When a Zr atom (bonded to 4 N, and to O of the surface) of intact adsorbed Zr(NMe2)4 on clean (100)-oriented MgO surface (coverage 0.71 per nm²) is calculated with r2SCAN ΔSCF on r2SCAN+rVV10 geometries (remark: its lab check passed, but had no case like this; its calibration, in a metal, may not carry over; less sure for a transition metal in a compound), the Zr 3d5/2 core-level binding energy (CLBE, from the surface's pre-adsorption vacuum level, aligned to one measured peak) is 185.10 eV.
We ran PBEsol ΔSCF on r2SCAN+rVV10 geometries on a surface Zr atom (bonded to 6 O, and to O of the adsorbate; 1.6 Å below the adsorbate-free surface's top heavy atom; one of 2 alike) beside intact adsorbed Si(nPr)(OMe)3 on hydroxylated m-ZrO2(-111) at a bridging OH coverage of 4.5 nm⁻² (coverage 0.75 per nm²) (remark: its lab check passed, but had no case like this; its calibration, in a metal, may not carry over; a bond of the surface opens; less sure for a transition metal in a compound) and found that its Zr 3d5/2 core-level binding energy (CLBE, from the surface's pre-adsorption vacuum level, aligned to one measured peak) is 185.84 eV.
When a Zr atom (bonded to 4 Cl, and to 3 O of the surface) of intact adsorbed ZrCl4 on AlN(0001), with OH on three in four of the top Al atoms and H2O on the rest (coverage 1.00 per nm²) is calculated with HSE06 ΔSCF on r2SCAN+rVV10 geometries (remark: its lab check passed, but had no case like this; the slab has an unscreened polarization field; the surface is metastable, as it has a lower form; partly dissociated, with a bond stretched by over 18%; the slab's own field lowers the top's lines by roughly 0.55 eV against the substrate's; its calibration, in a metal, may not carry over; a bond of the surface opens; less sure for a transition metal in a compound), the Zr 3d5/2 core-level binding energy (CLBE, from the surface's pre-adsorption vacuum level, aligned to one measured peak) is 187.18 eV.
When a Zr atom (bonded to 4 Cl, and to 2 N of the surface) of intact adsorbed ZrCl4 on β-Si3N4(10-10) (4.5 NH2/nm², 4.5 NH/nm²) (coverage 0.76 per nm²) is calculated with HSE06 ΔSCF on r2SCAN+rVV10 geometries (remark: its lab check passed, but had no case like this; its calibration, in a metal, may not carry over; less sure for a transition metal in a compound), the Zr 3d5/2 core-level binding energy (CLBE, from the surface's pre-adsorption vacuum level, aligned to one measured peak) is 186.25 eV.
We ran HSE06 ΔSCF on r2SCAN+rVV10 geometries on a Zr atom (in Cl3Zr; bonded to 3 Cl, and to 2 Si of the surface) of reacted ZrCl4 (split into Cl3Zr (on Si) and Cl (on Si)) on clean Si(111)-(2×2) adatom–rest-atom surface (coverage 0.65 per nm²) (remark: its lab check passed, but had no case like this; the real surface's full reconstruction is left out; its calibration, in a metal, may not carry over; other products may be lower; less sure, as electrons probably drifted into a level that the hole pulls down; less sure for a transition metal in a compound) and found that its Zr 3d5/2 core-level binding energy (CLBE, from the surface's pre-adsorption vacuum level, aligned to one measured peak) is 185.56 eV.
We ran HSE06 ΔSCF on r2SCAN+rVV10 geometries on a Zr atom (in C6H18N3Zr; bonded to 3 N, and to 2 N of the surface) of the adsorbed product of the step N-H* + Zr(NMe2)4 → N-Zr(NMe2)3* + HNMe2 on (101) facet of SiO2 in the α-cristobalite phase capped with 4.9 NH2 per nm² (coverage 0.61 per nm²) (remark: its lab check passed, but had no case like this; one of several forms of this termination; the surface is metastable, as it has a lower form; its calibration, in a metal, may not carry over; the product may have lower forms; less sure for a transition metal in a compound) and found that its Zr 3d5/2 core-level binding energy (CLBE, from the surface's pre-adsorption vacuum level, aligned to one measured peak) is 184.72 eV.